Simulation summary

orthorhombic Na$_{2}$CoS$_{2}$ (Ibam); DFT-r2SCAN (remark: without LO-TO splitting); highest Γ-point phonon frequency: 326 cm⁻¹
cubic Cr$_{3}$RhN (Pm-3m); DFT-r2SCAN (remark: without LO-TO splitting); highest Γ-point phonon frequency: 675 cm⁻¹
tetragonal SrV$_{4}$O$_{9}$ (P4/n); r²SCAN+U (remark: without LO-TO splitting); highest Γ-point phonon frequency: 1035 cm⁻¹
monoclinic ZnFeSnF$_{6}$ (C2); r²SCAN+U (remark: without LO-TO splitting); highest Γ-point phonon frequency: 432 cm⁻¹
monoclinic AgMn$_{3}$O$_{8}$ (C2/m); r²SCAN+U (remark: without LO-TO splitting); highest Γ-point phonon frequency: 842 cm⁻¹
weberite-type Ag2NiCrF7 (Imma); r²SCAN+U (remark: without LO-TO splitting); highest Γ-point phonon frequency: 596 cm⁻¹
orthorhombic SrLaCuAlO$_{5}$ (Pbcm); DFT-r2SCAN (remark: has imaginary modes; without LO-TO splitting); highest Γ-point phonon frequency: 920 cm⁻¹
tetragonal FeAu (P4/mmm); DFT-r2SCAN (remark: without LO-TO splitting); highest Γ-point phonon frequency: 204 cm⁻¹
monoclinic Rb$_{6}$Te$_{2}$O$_{9}$ (C2/c); DFT-r2SCAN (remark: without LO-TO splitting); highest Γ-point phonon frequency: 807 cm⁻¹
monoclinic Sr$_{2}$CoPN (P2$_{1}$/m); DFT-r2SCAN (remark: without LO-TO splitting); highest Γ-point phonon frequency: 718 cm⁻¹
stannite Cu2HgSnSe4 (I-42m); DFT-r2SCAN (remark: without LO-TO splitting); highest Γ-point phonon frequency: 229 cm⁻¹
beta-TeI (C2/m); r²SCAN+rVV10 (remark: without LO-TO splitting); highest Γ-point phonon frequency: 168 cm⁻¹
tetragonal SrHfO$_{3}$ (P4mm); DFT-r2SCAN (remark: has imaginary modes; without LO-TO splitting); highest Γ-point phonon frequency: 589 cm⁻¹
orthorhombic Ag$_{2}$BiF$_{6}$ (Pmn2$_{1}$); DFT-r2SCAN (remark: without LO-TO splitting); highest Γ-point phonon frequency: 386 cm⁻¹
tetragonal Ti$_{2}$Pd$_{2}$GaSb (I-42d); DFT-r2SCAN (remark: without LO-TO splitting); highest Γ-point phonon frequency: 263 cm⁻¹
orthorhombic GdAlO$_{3}$; DFT-r2SCAN (remark: without LO-TO splitting); highest Γ-point phonon frequency: 746 cm⁻¹